Simulation summary

[non-SCC DFTB+LJ (tight binding)] C (space group Fd-3m, No. 227): theoretical smallest direct gap = 7.575 eV [observed: smallest direct gap 7.4 eV (diamond, 298 K)]
[r²SCAN] Br2Cs2I4Sn (space group Imm2, No. 44) (remark: doubtful: it includes the strain energy of another functional's geometry): formation energy = -1.33 eV/atom
[PET-OMAD-S (machine-learned potential)] MgHg2S2Se (space group P3m1), (11-20) surface, 4.2 Å film: surface energy = 0.21 J/m2
[LAK] Sb2Sn2O7 (space group Fd-3m): electron effective mass = 0.41 m_e
[GGA-PBEsol] SnGeSb2 (space group R3m), (11-20) surface, 4.8 Å film: mean distance to the nearest neighbour = 2.807 Å, distance between the film's outermost nuclei = 3.151 Å, shortest distance between two atoms = 2.754 Å
[SevenNet-0 (machine-learned potential)] MgO6Zn5 (space group Cm, No. 8): volume = 12.4 Å³/atom
[PBE+D3(BJ)] B2 AuMg (space group Pm-3m), (110) surface, 18.4 Å film: work function = 4.12 eV
[GGA-PBEsol] Co2NiS4 (space group I4_1/amd, No. 141), Pd_Co defect, 1 in 8: lattice constant a = 6.547 Å, lattice constant c = 9.271 Å, mean distance from the doped site to its 6 nearest neighbours = 2.352 Å, change in volume per atom = 2.137 %
[PET-OMat-S (machine-learned potential)] D024 Pd3Ti(0001) surface (space group P6_3/mmc, No. 194), 6.8 Å film: surface energy = 1.50 J/m2
[GGA-PBEsol] GeSi3 (space group R3, No. 146), neutral V_Si defect (site 3 of 5), 24-atom cell, Si-rich: formation energy = 3.35 eV
[r²SCAN] AlInPSb(11-20) surface (space group R3m, No. 160), 6.5 Å film: theoretical smallest direct gap = 0.754 eV
[r²SCAN+SOC] Bi2LaPb (space group P4/mmm, No. 123) (remark: doubtful: it includes the strain energy of another functional's geometry): formation energy = -0.61 eV/atom
[GGA-PBEsol] CaNiP2Zn (space group I-4m2, No. 119): formation energy = -0.66 eV/atom
[HSE06@PBE] La2O2Se(11-20) surface (space group P-3m1, No. 164), 4.0 Å film: theoretical band gap = 3.53 eV
[rVV10] GeSi2C2Sn (space group P3m1), neutral H interstitial, 24-atom cell, from the pure elements (remark: doubtful: it includes the strain energy of another functional's geometry): formation energy = 0.55 eV
[GGA-PBEsol] cinnabar-type HgSe (space group P3121): lattice constant a = 4.261 Å, lattice constant c = 9.673 Å, density = 9.155 g/cm³, mean distance to the nearest neighbour = 2.537 Å, shortest distance between two atoms = 2.537 Å [observed: HgSe (sphalerite, F-43m): density 8.25 g/cm³]
[vdW-DF-C09] NaSc3HgSbAs3 (space group R3m): electron effective mass = 0.14 m_e
[GGA-PBE] CuMgSb (space group I-4m2, No. 119), neutral Cu_Sb defect, under -1.5% of biaxial strain in the (001) plane, 24-atom cell: density of states within about 0.4 eV of the Fermi level = 0.188 states/eV per atom
[GGA-PBEsol] CN4Ta2V3 (space group I4/mmm, No. 139): density of states within about 0.2 eV of the Fermi level = 0.621 states/eV per atom
[PET-OMat-S (machine-learned potential)] Ba2Mg4PbSb3 (space group P-4m2, No. 115): formation energy = -0.55 eV/atom
[GGA-PBE] M'-O4TaY (space group P2/c, No. 13), neutral Y_Ta defect, 24-atom cell, from the pure elements: formation energy = 3.94 eV
[PET-OMat-S (machine-learned potential)] HfMoSi2C4 (space group P3m1), W substituting for Mo, 1 in 4: substitution energy = 0.09 eV
[PBE+D3(BJ)] SSeSn (space group P2/m, No. 10), two-dimensional (2D) nanosheet, 5 layers: hole mass (harmonic mean over directions) = 0.634 m_e
[DFT-LDA] C2Mo3N2Ti (space group P-3m1, No. 164), P_C defect, 12.5% P: lattice constant a = 2.875 Å, lattice constant c = 11.18 Å, mean distance from the doped site to its 6 nearest neighbours = 2.285 Å, change in volume per atom = 2.597 %